formula & system & theory & remark & formation energy for a defect charge of 0 [eV] & formation energy for a defect charge of -1 [eV] \\
\hline
interstitial H near the pseudomorphic Al$_{0.25}$Ga$_{0.75}$N/GaN(0001) interface & 0.1 Å into the Al0.25Ga0.75N from interface 2, the N face, (000-1), of GaN against Al0.25Ga0.75N, bonded to 1 Ga + 1 N at charge +1, bonded to 1 Al + 2 Ga at charge -1, Fermi level at the VBM of GaN, against H2 molecules & HSE06 & one site in one model; not checked against measurements & 2.98 & 4.88 \\